{"formula": "amorphous phase of InGaZnO4 (270 K/ps quench)", "case": "In atom (with a share of the trapped electrons; neighbours O at 2.11, 2.19, 2.23 and 2.33 Å; nearest metal Ga at 2.85 Å; 2.25 Å from the defect) at an O vacancy (charge 0; the missing O was bonded to 2 In, 1 Ga and 1 Zn; nearest metals Ga at 1.5 Å, Zn at 2.2 Å, In at 2.3 Å, In at 2.8 Å and Ga at 3.3 Å)", "xc": "r2SCAN", "remark": "not checked against measurements; a learned potential made the glass; with the core hole its sign may differ", "initial-state In 1s binding-energy shift (relative to its element's mean in the defect-free film) [eV]": 0.35, "initial-state In 1s binding-energy shift (relative to the same atom without the defect) [eV]": 0.07}